Computed values

With r2SCAN on HSE06 geometries, we obtain for Cr on Hf's site in HfZrO4 (Pc) (polar orthorhombic phase, Hf and Zr in alternate (001) planes, charge -1, spin 3/2, about C1 symmetry, nucleus: Hf with 7 O at 2.04 to 2.26 Å, 3.43 Å from the atom with the most spin) a Voronoi spin population of the atom of 0.002 electrons.

With LAK on r2SCAN geometries, we obtain for an O atom (bonded to 3 In and 1 Zn; 2.56 Å from the defect) at an O vacancy with one H 2.7 Å away (charge -1; as H on metal; the missing O was bonded to 3 In and 1 Zn; the metals nearest to the vacant site are In at 1.5 Å, In at 2.1 Å, Zn at 2.2 Å, In at 2.4 Å and In at 3.7 Å) in a-In-Zn-O (cation ratio In:Zn = 2:1) (remark: such values missed their lab check; a learned potential made the glass; it may ionize in a larger cell; metals trap two of the electrons, and in HSE06 such forms are almost never as stable as charge +1) a ¹⁷O quadrupole coupling constant (C_Q) of 3.01 MHz.

Calculations on cubic BN (F-43m) containing 1.3×10²¹ cm⁻³ substitutional Mg on B sites (1.56% site fraction) (neutral dopants in a periodic supercell, undoped r2SCAN lattice parameters, without SOC) with r2SCAN meta-GGA (remark: not checked against measurements; its carriers are neither clearly free nor bound) yield a doping-induced conduction band edge shift (aligned at the host cores) of 0.020 eV, an unfolded spectral weight of the conduction band minimum of 98 %, a CBM weight on Mg of 1.1 % and a difference in conduction band edge energy between spin channels (minority minus majority) of 0.005 eV.

With HSE06 hybrid DFT, we obtain for a lithium substitutional on yttrium in YAG (YAG) (remark: the host's gap may be too narrow) a (4+/1+) transition level above the valence band of 0.35 eV, a (4+/1+) transition level below the conduction band of 5.93 eV, a (1+/0) donor level above the valence band of 0.61 eV, a (1+/0) donor level below the conduction band of 5.68 eV, a (0/1−) acceptor level above the valence band of 1.22 eV and a (0/1−) acceptor level below the conduction band of 5.07 eV.

With ωB97M-V/SMD//B3LYP-D4, we obtain for the third transition state in the aqueous cleavage of the Si-Ge bond of Si(OH)3-Ge(GeH3)3 (a cluster model of SiGe) by water (3 further explicit waters, in pure water, associative path; at this point: H transfer) an intrinsic atomic orbital (IAO) charge on the Si center of 1.94 e and a q_IAO(leaving Ge) of -0.45 e.

Calculations on a tantalum substitutional on magnesium in normal spinel magnesium aluminate with DD-RSH-CAM yield a highest stable charge state of 3 e and a lowest stable charge state q of -2 e.

With r2SCAN meta-GGA, we obtain for N on O's site near the interface of SiO2 on Si(001) (0.3 Å into the Si from interface 2, at a site bonded to 2 Si) (remark: one site in one model; includes a wider rearrangement of the stack; its depth differs with its charge; the same calculation in HSE06 missed its lab check) an effective electron correlation energy, U_eff, of the defect in charge state 0 of 0.52 eV.

Calculations on the tungsten–strontium complex (W_Hf–Sr_Hf) in monoclinic hafnium oxide (charge -1, spin 1/2, about C1 symmetry, nucleus: O with 3 Hf at 2.08 to 2.37 Å, 1 W at 2.23 Å and 1 O at 2.33 Å, 2.23 Å from the atom with the most spin) with r2SCAN on HSE06 geometries (remark: in a test radical the isotropic part was over 25% off the all-electron value) yield an isotropic hyperfine parameter a for ¹⁷O of -4.65 MHz and an anisotropic part b of the ¹⁷O hyperfine interaction (A∥ = a_iso + 2b) of -3.03 MHz.

With DD-RSH-CAM, we obtain for a lanthanum substitutional on aluminum in Ga7AlAs8 (F-43m, cubic) (ordered alloy) (remark: this charge state isn't settled) a shortest La–As separation, defect charge +1 of 2.79 Å and a La off-site displacement, q = +1 of 1.06 Å.

With DD-RSH-CAM, we obtain for a cerium substitutional on zirconium in monoclinic zirconia (P21/c, monoclinic) (remark: less sure for a partly filled d or f shell; a charge may not be stable; not checked against measurements) a (1−/2−) double acceptor level below the conduction band of 0.12 eV.

Calculations on a cadmium substitutional on silicon in 4H-silicon carbide (4H, Si(h) site, charge state +1, 3 unpaired electrons, free-carrier scattering neglected, defect concentration 1×10²⁰ cm⁻³) with PBEsol (partly with r2SCAN force constants) + T-matrix and Boltzmann transport (remark: the same calculation in r2SCAN missed its lab check on dopants that give free carriers; the defect's scattering is probably a little low; leaves out scattering by the defect's spin or reorientation; from a small supercell, whose images affect the defect strongly; sensitive to a small gap between the defect's levels) yield an average phonon-defect scattering rate at 2 THz due to force-constant changes only of 0.38 ns⁻¹, an average phonon-defect scattering rate at 3 THz due to force-constant changes only of 2.0 ns⁻¹, an average phonon-defect scattering rate at 4 THz due to force-constant changes only of 6.8 ns⁻¹, an average phonon-defect scattering rate at 6 THz due to force-constant changes only of 92 ns⁻¹, an average phonon-defect scattering rate at 8 THz due to force-constant changes only of 120 ns⁻¹ and an average phonon-defect scattering rate at 12 THz due to force-constant changes only of 85 ns⁻¹.

Calculations on the recoil ejection of Al from the surface of hydroxylated α-Al2O3(0001) with bridging OH at 15.3 per nm² (Al recoil perpendicular to and away from the surface, site 1.76 Å below the outermost atom, 6 Al–O surface bonds, cell area 1.37 nm², 0 K) with r2SCAN meta-GGA (remark: not checked against measurements) yield a vertical dissociation energy for removing a neutral aluminum atom at fixed geometry of 17.38 eV.

With dielectric-dependent range-separated hybrid r2SCAN, we obtain for Te-substitutional F in freestanding ML GaTe (remark: such values missed their lab check) a (1+/0) donor level above the valence band of 1.35 eV, a (1+/0) donor level below the conduction band of 1.48 eV, a vacuum-referenced (+1/0) charge transition level of -4.74 eV, a (0/1−) acceptor level above the valence band of 1.68 eV, a (0/1−) acceptor level below the conduction band of 1.15 eV and a vacuum-referenced (0/-1) charge transition level of -4.41 eV.

With TASK on r2SCAN+rVV10 geometries, we obtain for a shorted capacitor of tetragonal (P42/nmc) Hf0.5Zr0.5O2 (100) between O-ended RuO2(100) electrodes (8 cation planes thick, ordered alloy, clamped to the polar phase's lattice, pseudocubic indices, fourfold axis in the plane along the polar phase's long axis, rutile RuO2 strained to fit the film, abrupt single-domain model) (remark: the same calculation in HSE06 missed its lab check; an electrode reconstructed) an electron barrier height averaged over both interfaces of 3.42 eV and a valence band offset to the electrode Fermi level, averaged over both interfaces of 2.10 eV.

With RPBE//r2SCAN+rVV10, we obtain for the reaction O-AlMe2* + MeOH → O-AlMe(OMe)* + CH4 (co-reactant's ligand exchange; following O-H* + AlMe3 → O-AlMe2* + CH4; the grafted Al is bonded to one O and one OH of the surface) on hydroxylated α-cristobalite SiO2(101) (single silanols, 4.9 OH/nm²) (calculated in a cell of 1.63 square nanometers) (remark: r2SCAN+rVV10 missed its lab check on barriers) an Ea (from the adsorbed state) of 0.75 eV, an energy of the transition state with respect to the infinitely separated reactants of 0.33 eV and an Ea,rev (from adsorbed products) of 1.37 eV.

With LAK with a full core hole on r2SCAN geometries, we obtain for an O atom (neighbours Ga at 1.84 Å (which has 4 O), Zn at 2.03 Å (4 O), In at 2.17 Å (6 O), In at 2.20 Å (6 O)) in amorphous In-Ga-Zn oxide (In:Ga:Zn = 2:1:3) (defect-free, quenched sample 3, 1 eV broadening, energy scale calibrated to ZnO's measured peak) (remark: such values missed their lab check; a learned potential made the glass) a leading-edge position of the O K-edge XAS at σ_abs = 0.25 Mb of 532.44 eV, an O K-edge XAS centroid (528–548 eV) of 538.85 eV, an energy of the 1st of 4 peaks in the oxygen K-edge X-ray absorption spectrum of 534.2 eV, an energy of the 2nd of 4 maxima in the oxygen K-edge X-ray absorption spectrum of 537.6 eV, a hν at O K-edge XAS peak 3 of 4 of 540.3 eV and an energy of the 4th of 4 peaks in the oxygen K-edge X-ray absorption spectrum of 544.8 eV.